First-principles data

Q: What does rVV10 give for FeOI (space group P2/c, monoclinic)?
A: The average distance from the I site to its 2 nearest neighbors is 2.772 angstrom.

Task: estimate the r2SCAN+rVV10 result for CdSn2O2I2 (space group C2/m).
Answer: average distance from the I site to its 2 nearest neighbors 2.970 angstrom